First-principles data

Nb1 O10 Ta1 V2 [Amm2] was studied in DFT (r2SCAN), where its lowest optical-branch frequency at the BZ center (negative for an imaginary mode) equals -81.81 cm-1, its orientationally averaged electronic relative permittivity εr,∞ equals 4.858 and its directionally averaged long-wavelength refractive index equals 2.204.